When Cs2NaFeBr6 (No. 225) is calculated with HSE06 (remark: not the ground state; doubtful), the hole mass (harmonic mean over directions) is 1.304 m_e.

We ran r2SCAN+D3(BJ) on dimorphite (tetraarsenic trisulfide) (+1% biaxial strain in the (001) plane, other dimensions held) and found that its hole mass (harmonic mean over directions) is 2.102 m_e.

When ordered Sn0.5Ge0.25Si0.25O2 (No. 82) (on the lattice of Ti2GeSiO8) is calculated with PBEsol (remark: doubtful), the hole mass (harmonic mean over directions) is 6.457 m_e.

We ran HSE06 on cubic double perovskite strontium aluminum niobate (remark: doubtful) and found that its hole mass (harmonic mean over directions) is 1.114 m_e.

We ran TASK on ZrPt2S6 (C2/m) and found that its hole mass (harmonic mean over directions) is 1.788 m_e.

We ran rev-vdW-DF2 on Ga5Al3Te3Se5 (P3m1) and found that its hole mass (harmonic mean over directions) is 0.297 m_e.

When Pb2ZnWO6 (lead zinc tungstate) (No. 225) is calculated with PBEsol (remark: doubtful), the hole mass (harmonic mean over directions) is 0.487 m_e.

When C38H22 (P21/c) (at 0.5 GPa) is calculated with r2SCAN, the hole mass (harmonic mean over directions) is 2.853 m_e.

We ran r2SCAN on Ag3HfH7 (Fmm2) and found that its hole mass (harmonic mean over directions) is 0.544 m_e.

When C7H5N3O6 (P-1) is calculated with rVV10 (remark: doubtful: the cell isn't fully relaxed), the hole mass (harmonic mean over directions) is 5.073 m_e.

We ran OFR2 on ordered ZrRhSb0.25As0.75 (No. 215) (-2.25% uniaxial strain along [001], other dimensions held) and found that its hole mass (harmonic mean over directions) is 0.373 m_e.

We ran PBEsol on Sc2O3 (scandium oxide) (No. 60) (on the lattice of In2O3) (remark: doubtful) and found that its hole mass (harmonic mean over directions) is 1.283 m_e.

We ran MS-PBEl on Cs2LiYI6 (No. 225) (+2% uniaxial strain along [110], other dimensions held) (remark: doubtful) and found that its hole mass (harmonic mean over directions) is 1.141 m_e.

When PbGe4SiN8 (No. 82) is calculated with PBEsol (remark: doubtful), the hole mass (harmonic mean over directions) is 1.409 m_e.

We ran r2SCAN on InAl3BP5 (No. 160) and found that its hole mass (harmonic mean over directions) is 0.364 m_e and its median energy of the optical transitions is 5.081 eV.

When Ca4Cd2As2BiSb (No. 8) is calculated with r2SCAN, the hole mass (harmonic mean over directions) is 0.369 m_e.